First-principles data

According to r2SCAN+rVV10//rev-vdW-DF2, the reaction CH3C(O)CHC(CH2)O* → CH2C(O)CHC(CH2)O* + H* on Mo(111) (remark: the same calculation in rev-vdW-DF2 missed its lab check) has an intrinsic activation energy of the surface step, from the adsorbed reactant of 0.22 eV. At the r2SCAN+rVV10//rev-vdW-DF2 level, the reaction Ru(C6H6)(chd)* → Ru(C6H6)* + chd* on Ru(0001) precovered with 7.5 H per nm² (1.59 nm² cell, chd: 1,3-cyclohexadiene) (remark: the same calculation in rev-vdW-DF2 missed its lab check on clean surfaces' barriers; only an estimate, as no saddle converged) shows an intrinsic activation energy of the surface step, from the adsorbed reactant of 3.64 eV and an E<sub>TS</sub> relative to the gas-phase reactant of 1.65 eV. According to rev-vdW-DF2, the reaction NO* → N* + O* on Rh(211) (remark: this method missed its lab check) has an intrinsic activation energy of the surface step, from the adsorbed reactant of 0.57 eV.